Calculated properties

At the DFT-PBEsol level, Sr4SeTe3 (Cmmm) shows an energy of formation of -1.80 eV/atom.
According to PET-OMat-S (machine-learned potential), Fe1 Lu4 Zn3 (P4/mmm) has a volume of 20.3 Å³/atom.
According to rVV10, C12H9NOS2 (P2_1/c) (under 1 GPa) (remark: doubtful: the cell isn't fully relaxed) has a hole mass (harmonic mean over directions) of 1.622 m_e.
At the PET-OMAD-S+D3(BJ) (machine-learned potential) level, Ca2PbCl6 (P-31m) (-0.75% biaxial strain in the (0001) plane) shows a volume of 26.7 Å³/atom.
At the PET-OMAD-S (machine-learned potential) level, Pb6 Se5 Te1 (P-3m1) shows a lowest optical phonon at the zone centre (negative if imaginary) of 26.50 cm⁻¹.
At the PET-OMat-S (machine-learned potential) level, Nb9 S8 (P1) shows a shear modulus (Hill average) of 57.16 GPa, a Young's modulus (Hill average) of 145.8 GPa, a Poisson's ratio (Hill average) of 0.276, a longitudinal speed of sound in a polycrystal of 5.659 km/s, a transverse speed of sound in a polycrystal of 3.148 km/s and an elastic Debye temperature of 394.6 K.
At the DFT-r2SCAN level, CdSnZn2O4 (P2/m) (on the lattice of MgSnZn2O4) shows a computed band gap of 0.44 eV.
At the HISS+SOC level, O1 Pt1 S2 Sr1 (Cmcm) shows a computed band gap of 1.90 eV.
According to DFT-r2SCAN, SrPtF6 (Fm-3m) (+4.5% biaxial strain in the (001) plane) has a computed band gap of 2.92 eV.
At the DFT-r2SCAN level, Ge1 Mg2 N4 Zr1 (P2/m) shows a mean distance from the Ge site to its 6 nearest neighbours of 2.117 Å.
According to MACE-MPA-0 (machine-learned potential), ordered Ge0.375Sn0.375Si0.25 (Cm) ((001)-plane biaxial strain: +1.5%) has a volume of 26.8 Å³/atom.
According to r2SCAN+rVV10, Mg6 Se8 Ti1 (Fm-3m) has an energy of formation of -1.41 eV/atom.
At the DFT-PBEsol level, Mg1 Ru4 Ti3 (R-3m) shows a volume of 14.2 Å³/atom.
According to DFT-HSE06, As2 Bi1 Sn1 (R3m) (remark: doubtful: it includes the strain energy of another functional's geometry) has an energy of formation of 0.10 eV/atom.
According to DFT-PBEsol, Fe1 Ga1 Hf1 Pd1 (I-4m2) (sheared by +3.6% between the [001] and [110] axes) has a mean distance to the nearest neighbour of 2.632 Å, a shortest distance from Ga to its first shell of neighbours of 2.620 Å and a longest distance from Ga to its first shell of neighbours of 2.727 Å.
According to HSE06+D3, Cl2 F1 La1 (P6_3/mmc) has a lattice constant a of 4.158 Å, a lattice constant c of 13.11 Å, a density of 3.872 g/cm³, a mean distance to the nearest neighbour of 2.692 Å, a shortest distance from Cl to its first shell of neighbours of 2.983 Å and a longest distance from Cl to its first shell of neighbours of 2.983 Å.
According to DFT-r2SCAN, Ir6 Sc1 V1 (P4/mmm) has a volume of 14.5 Å³/atom.
At the SevenNet-0 (machine-learned potential) level, ordered ZnGe0.5Si0.5P2 (I-4) shows a lowest optical phonon at the zone centre (negative if imaginary) of 89.33 cm⁻¹.
According to DFT-r2SCAN, Al4 As1 N2 P1 (R3m) ((11-20)-plane biaxial strain: +3.6%) has a volume of 16.2 Å³/atom.
At the DFT-PBEsol level, Au4 Mn1 Se4 (I-42m) shows a lowest optical phonon at the zone centre (negative if imaginary) of 20.11 cm⁻¹.
According to LAK, Ru7Si2O12 (C2/c) (remark: doubtful: it includes the strain energy of another functional's geometry) has an energy of formation of -1.28 eV/atom.
At the SevenNet-l3i5 (machine-learned potential) level, MnCo7 (Fm-3m) (-0.5% biaxial strain in the (110) plane) shows a volume of 10.3 Å³/atom.
According to r2SCAN+rVV10, Cr3 Sn1 (Pm-3n) has a volume of 13.3 Å³/atom.
According to DFT-PBEsol, Cr1 Ru4 V5 (P4/mmm) has a density of states within about 0.2 eV of the Fermi level of 1.177 states/eV per atom, a shear modulus (Hill average) of 102.0 GPa, a Young's modulus (Hill average) of 271.8 GPa, an elastic constant C11 of 411.2 GPa, an elastic constant C12 of 194.7 GPa and an elastic constant C13 of 205.6 GPa.
According to DFT-HSE06, 3R-CuAlO2 ([0001] axis strained uniaxially by -1%) has a computed smallest direct gap of 4.024 eV, an energy relative to the unstrained cell of 1.954 meV/atom and a uniaxial stress, positive in tension of -5.631 GPa.
At the HSEsol level, Hg1 Pb2 S5 Sn2 (Cm) (remark: doubtful) shows a hole mass (harmonic mean over directions) of 0.578 m_e.
Experimentally, unstrained In2 O3 (cubic, Ia-3) has an electron mass of 0.3 m_e. At the DFT-r2SCAN level, In2 O3 (Cmc2_1) ((001)-plane biaxial strain: -1.5%) shows a mean electron mass of 0.30 m_e.
According to SevenNet-0 (machine-learned potential), In3 Pt1 Zr4 (P4/mmm) has a shear modulus (Hill average) of 22.60 GPa, a Young's modulus (Hill average) of 63.13 GPa, an elastic constant C11 of 117.5 GPa, an elastic constant C12 of 88.27 GPa, an elastic constant C13 of 93.59 GPa and an elastic constant C33 of 134.1 GPa.
At the DFT-PBEsol level, Rb1 Te1 (Pbam) ([100] axis strained uniaxially by +0.8%) (remark: doubtful) shows a mean electronic relative permittivity of 6.760 and a long-wavelength refractive index (mean over directions) of 2.600.
At the PET-OMat-S (machine-learned potential) level, La3 Sn2 Tl4 (C2/m) (remark: without LO-TO splitting) shows a top optical phonon of 125 cm-1.
According to DFT-PBEsol, Mn1 Nb1 Zn6 (P4/mmm) has a bulk modulus of 127 GPa.
At the MS2 level, Mo1 P2 (P6/mmm) (remark: doubtful) shows a mean Fermi velocity of 5.653 10⁵ m/s.